First-principles data

crystal & case & method & remark & initial-state O 1s binding-energy shift (relative to its element's mean in the defect-free film) [eV] & initial-state O 1s binding-energy shift (relative to the same atom without the defect) [eV] \\
\hline
amorphous InGaZnO$_4$ & O atom (bonded to 2 Ga and 1 Zn; 3.20 Å from the defect) at interstitial H (charge -1; as a hydroxyl; nearest metals Ga at 2.2 Å, Zn at 2.4 Å, Ga at 2.4 Å, In at 2.9 Å and Ga at 3.0 Å) & r²SCAN & not checked against measurements; a learned potential made the glass; metals trap two of the electrons, and in HSE06 such forms are almost never as stable as charge +1; includes a lasting rearrangement of the glass; without the cell's charged background, about 0.2 eV higher per unit of positive charge; with the core hole its sign may differ & -0.12 & -0.32 \\